Calculated properties

MgCN2 (#166) / r2SCAN meta-GGA / r2SCAN electronic dielectric constant: 3.19
KCuMoS4 (potassium copper molybdenum sulfide) (#82) / r2SCAN meta-GGA / r2SCAN electronic dielectric constant: 5.43
NaBa2ReO6 (Fm-3m) / r2SCAN meta-GGA / r2SCAN electronic dielectric constant: 4.10
KSiBO4 (#8) / r2SCAN meta-GGA / r2SCAN electronic dielectric constant: 2.52
SrCaO2 (strontium calcium oxide) (#141) / r2SCAN meta-GGA / r2SCAN electronic dielectric constant: 3.53
Ba2MgF6 (P-3m1) / r2SCAN meta-GGA / r2SCAN electronic dielectric constant: 2.45
Sr2InTaO6 (strontium indium tantalum oxide) (#87) / r2SCAN meta-GGA / r2SCAN electronic dielectric constant: 4.11
Al2SiO4F2 (#8) / r2SCAN meta-GGA / r2SCAN electronic dielectric constant: 2.56
Rb2K4SbP (#166) / r2SCAN meta-GGA / r2SCAN electronic dielectric constant: 5.60
HgInGaTe4 (mercury indium gallium telluride) (#82) / r2SCAN meta-GGA / r2SCAN electronic dielectric constant: 10.02
Ba(BrO3)2 (#43) / r2SCAN meta-GGA / r2SCAN electronic dielectric constant: 2.78
CuHgPS4 (#33) / r2SCAN meta-GGA / r2SCAN electronic dielectric constant: 7.31
PbSiN2 (#33) / r2SCAN meta-GGA / r2SCAN electronic dielectric constant: 7.94
SrS2 (strontium sulfide) (#140) / r2SCAN meta-GGA / r2SCAN electronic dielectric constant: 4.94
Si3O4Br2Cl2 (I41) / r2SCAN meta-GGA / r2SCAN electronic dielectric constant: 2.02
NaAg3S2 (sodium silver sulfide) (#227) / r2SCAN meta-GGA / r2SCAN electronic dielectric constant: 6.90
Cu2ZnSiSe4 (#31) / r2SCAN meta-GGA / r2SCAN electronic dielectric constant: 8.03
Te2SO7 (#31) / r2SCAN meta-GGA / r2SCAN electronic dielectric constant: 3.72
CaCd2AsP (#156) / r2SCAN meta-GGA / r2SCAN electronic dielectric constant: 10.57
Ca10O(PO4)6 (P-6) / r2SCAN meta-GGA / r2SCAN electronic dielectric constant: 2.80
Mg2PN3 (#9) / r2SCAN meta-GGA / r2SCAN electronic dielectric constant: 4.11
magnesite (MgCO3) (R-3c) / r2SCAN meta-GGA / r2SCAN electronic dielectric constant: 2.67
Sr2Bi2O3Se2 (#5) / r2SCAN meta-GGA / r2SCAN electronic dielectric constant: 6.37
perovskite LaLuO3 / r2SCAN meta-GGA / r2SCAN electronic dielectric constant: 4.37
spinel Na2WO4 / r2SCAN meta-GGA / r2SCAN electronic dielectric constant: 2.69
LiZnIn2P3 (I-4m2) / r2SCAN meta-GGA / r2SCAN electronic dielectric constant: 9.63
CsMgCl3 (cesium magnesium chloride) (#194) / r2SCAN meta-GGA / r2SCAN electronic dielectric constant: 2.68
NaCaBe2F7 (sodium calcium beryllium fluoride) (#33) / r2SCAN meta-GGA / r2SCAN electronic dielectric constant: 1.87
Pb2HgF6 (lead mercury fluoride) (#189) / r2SCAN meta-GGA / r2SCAN electronic dielectric constant: 3.77
Li2SrSiS4 (#121) / r2SCAN meta-GGA / r2SCAN electronic dielectric constant: 4.37
elpasolite Cs2NaScF6 (Fm-3m) / r2SCAN meta-GGA / r2SCAN electronic dielectric constant: 2.30
CdBe4Te5 (I-4) / r2SCAN meta-GGA / r2SCAN electronic dielectric constant: 7.12